DFT results

| Crystal | Symmetry | System | Functional | Remark | Result |
|---|---|---|---|---|---|
| L10 PtNi | P4/mmm | at 4 GPa | DFT-r2SCAN | - | density of states within about 0.2 eV of the Fermi level 1.728 states/eV per atom |
| orthorhombic NbSi2Ti | Immm | -3.6% strain applied along the [010] axis | DFT-PBEsol | - | density of states within about 0.2 eV of the Fermi level 0.554 states/eV per atom; mean Fermi velocity 5.140 10⁵ m/s; energy relative to the unstrained cell 8.591 meV/atom; uniaxial stress, positive in tension -4.702 GPa |
| hexagonal GdMnPb | P63/mmc | - | DFT-PBEsol | not the ground state | density of states within about 0.2 eV of the Fermi level 1.559 states/eV per atom; spin polarisation near the Fermi level -52.62 %; largest spin moment on one atom 6.846 μB |
| Sr2ZrRuO6 | P4/mmm | at 8 GPa | RPBE | doubtful | density of states within about 0.2 eV of the Fermi level 0.341 states/eV per atom; largest spin moment on one atom 1.088 μB |